Computed values

At the r²SCAN level, OsCs2H7 (C2/c) shows a shortest Os–H distance of 1.65 Å and a shortest Cs–H distance of 2.94 Å. According to r2SCAN+U, Re2FeBa4O12 (C2/m) has a shortest Re–O distance of 1.81 Å, a shortest Fe–O distance of 2.06 Å and a shortest Ba–O distance of 2.81 Å. At the r²SCAN level, Pt4Ni3Mo2 (C2/m) shows a shortest Mo–Ni distance of 2.56 Å, a shortest Ni–Pt distance of 2.58 Å and a minimum Pt–Pt interatomic distance of 2.67 Å. At the r2SCAN+rVV10 level, SrCe4S8 (C2/m) shows a shortest Ce–S distance of 2.71 Å and a shortest Sr–S distance of 2.99 Å. According to r²SCAN, InCuNi2 (I4/mmm) has a shortest Ni–Cu distance of 2.59 Å and a shortest Ni–In distance of 2.59 Å. At the r2SCAN+rVV10 level, Cs3Sn4Cl12 (Im-3m) shows a shortest Sn–Cl distance of 2.71 Å and a shortest Cs–Cl distance of 3.75 Å. According to r²SCAN, Mn3Tm2Si5 (P4/mnc) has a shortest Mn–Si distance of 2.37 Å and a shortest Tm–Si distance of 2.75 Å. At the r²SCAN level, Nb4MnPt5 (P4/mmm) shows a shortest Mn–Pt distance of 2.74 Å, a minimum Nb–Nb interatomic distance of 2.81 Å and a minimum Pt–Pt interatomic distance of 2.81 Å.